* orthorhombic potassium difluoroiodate [Pca21, no. 29], Zr-for-I substitution (Zr_I), 1 out of 4: r²SCAN+D3(BJ)-ATM M_tot per cell 1 Bohr magnetons, maximum spin magnetic moment on a single atom 0.293 Bohr magnetons
* tetragonal rutile tin dioxide, Au-for-Sn substitution (Au_Sn), 1 out of 8: DFT-PBEsol (remark: doubtful) M_tot per cell 0.469 Bohr magnetons, maximum spin magnetic moment on a single atom 0.185 Bohr magnetons